First-principles data

CoNiO3 (R-3) by r2SCAN => near-Fermi-level density of states (DOS, window half-width ≈ 0.2 eV) 0.383 states/eV per atom, spin polarization around the Fermi energy 99.99 %, highest spin moment of any atom 1.190 μB
PdCuZn2 (Fm-3m) by SevenNet-0 (machine-learned potential) => volume 13.8 Å³/atom
Sc2AlN3 (P2/m) by r2SCAN => ΔEf -1.84 eV per atom
Na3Ag3Sb2 (R-3m), under uniaxial strain of +1% in the [0001] direction by r2SCAN => min. optical phonon freq. at Γ (imag. as negative) 41.91 cm-1
Ni5Al3 (Cmmm) by r2SCAN => bulk resistivity at room temperature 10.4 uOhm cm
ZrMoN (P4/nmm), under uniaxial strain of +1% in the [110] direction by PET-OMat-S (machine-learned potential) => volume 13.6 Å³/atom
Hf2Sn (I4/mmm) by N12 => min. optical phonon freq. at Γ (imag. as negative) 148.1 cm-1
InAl7N5AsP2 (Pm), under uniaxial strain of +1% in the [010] direction by r2SCAN => min. optical phonon freq. at Γ (imag. as negative) 80.53 cm-1
SrMg2P2O8 (R-3), on the lattice of BaMg2P2O8 by r2SCAN+D4 => low-frequency dielectric constant 19.7
pyrochlore Sc2Si2O7, (111) in-plane biaxial strain of -3%, no out-of-plane cell relaxation by LMBJ => computed band gap 5.27 eV
SrCoO6I (P312), on the lattice of SrRhO6I by PBEsol+U => min. optical phonon freq. at Γ (imag. as negative) 113.0 cm-1
Ti3TaIn2 (P4/mmm), under 10 GPa pressure by r2SCAN => min. optical phonon freq. at Γ (imag. as negative) 107.3 cm-1
AlZr6Sn (P-6m2) by r2SCAN => near-Fermi-level density of states (DOS, window half-width ≈ 0.2 eV) 0.618 states/eV per atom
Ca3NP (P63/mmc) by evGW@r2SCAN => computed band gap 1.43 eV
Cs4BeAs2 (R-3m) by MACE-MPA-0 (machine-learned potential) => min. optical phonon freq. at Γ (imag. as negative) 25.78 cm-1
α-Al4SiC4, under uniaxial strain of +0.75% in the [11-20] direction by r2SCAN (remark: without LO-TO splitting) => highest Γ-point phonon frequency 915 cm-1
Hf4ZnC2P (P-6m2) by optB86b-vdW => ΔEf -0.89 eV per atom
Pt2AuIn (P4/mmm) by PBEsol => volume 16.4 Å³/atom
Rb3PSe4 (I-43m) by BEEF-vdW (remark: without LO-TO splitting) => highest Γ-point phonon frequency 381 cm-1
SrAlInSnO6 (R3) by RS-DDH => computed band gap 5.71 eV
HfNbSi2As2 (P4mm) by rev-vdW-DF2 => ΔEf -0.67 eV per atom
PdAu2Ga (Fmmm) by HSE06 => computed band gap 0.00 eV
Co2Pd3Pt3 (Fmmm) by r2SCAN => volume 14.3 Å³/atom
YPdZnSi2 (I-4m2) by vdW-DF3-opt2 (remark: doubtful: it includes the strain energy of another functional's geometry) => ΔEf -0.74 eV per atom
LuGaAl2O6 (R3m) by PBEsol => low-frequency dielectric constant 15.8
CsRb2LaI6 (R3) by r2SCAN (remark: doubtful) => hole effective mass mh* harmonically averaged over directions 5.668 m_e
ZrTa3Ge2 (Fmm2) by PBEsol => near-Fermi-level density of states (DOS, window half-width ≈ 0.2 eV) 0.565 states/eV per atom, G_Hill 109.4 GPa, E_VRH 275.6 GPa, direction-averaged ωp 3.732 eV, bulk resistivity × MFP, directional mean 15.18 10⁻¹⁶ Ω m², polycrystalline Poisson's ratio ν (Hill average) 0.260
CsI2 (C2/m) by PBEsol => min. optical phonon freq. at Γ (imag. as negative) 11.97 cm-1, average electronic part of the relative permittivity 4.610, orientationally averaged refractive index in the long-wavelength limit 2.147
OsTl2 (I4/mmm) by PBEsol => volume 21.2 Å³/atom
Rh2NiZn4 (I4/mmm) by PBEsol => ΔEf -0.31 eV per atom
anti-Ruddlesden-Popper Ca4Sb2O, in the unit cell of Ca4Bi2O by HSE06 => average nearest-neighbour interatomic distance 2.725 angstrom, Sb-site bond length averaged over the 9 nearest neighbours 3.329 angstrom
In3Ga2AlAs6 (C222) by r2SCAN => hole effective mass mh* harmonically averaged over directions 0.101 m_e